DFT results

Calculations on tetragonal RhTi2 [I4/mcm, No. 140] with r²SCAN yield a volume of 16.5 Å³/atom.
With GGA-PBE, we obtain for cubic ordered Sc0.25Al0.75N [Pm-3m, No. 221] a volume of 9.4 Å³/atom.